Computed values

SrTa2P2 (I4/mmm)
functional: r²SCAN
magnetic moment: 0.00 Bohr magnetons per atom

NbMoMn3P5 (Pnma)
functional: r2SCAN+rVV10
magnetic moment: 0.00 Bohr magnetons per atom

NaTaWO6 (Pnma)
functional: r2SCANh
magnetic moment: 0.00 Bohr magnetons per atom

Sm2SiO5 (C2/c)
functional: r²SCAN
remark: 4f moments left out
magnetic moment: 0.00 Bohr magnetons per atom

NbVO5 (Pc)
functional: r²SCAN
magnetic moment: 0.00 Bohr magnetons per atom

Nb3V2Mn7 (R3m)
functional: r²SCAN
magnetic moment: 0.90 Bohr magnetons per atom

Zr10RhSnSb4 (I422)
functional: r²SCAN
magnetic moment: 0.00 Bohr magnetons per atom

Hg4SiO4 (C2/m)
functional: r2SCAN+rVV10
magnetic moment: 0.00 Bohr magnetons per atom

SrN2 (strontium diazenide) (Immm)
functional: r²SCAN
magnetic moment: 0.00 Bohr magnetons per atom

Ni11Ir (P4/nmm)
functional: r²SCAN
remark: the magnetic order is undecided
magnetic moment: 0.70 Bohr magnetons per atom

V2PdZn (P4/mmm)
functional: GGA-PBEsol
magnetic moment: 0.00 Bohr magnetons per atom

FrAcPo2 (R-3m)
functional: r2SCAN+rVV10
magnetic moment: 0.00 Bohr magnetons per atom

ZnGa2As2 (Pm)
functional: r2SCAN+rVV10
magnetic moment: 0.00 Bohr magnetons per atom

MgZnSi2As4 (I-4)
functional: HSE06
magnetic moment: 0.00 Bohr magnetons per atom

PrPtSn (F-43m)
functional: r²SCAN
remark: 4f moments left out
magnetic moment: 0.21 Bohr magnetons per atom

CoO2 (cobalt dioxide) (Fd-3m)
functional: r2SCAN+U
magnetic moment: 0.00 Bohr magnetons per atom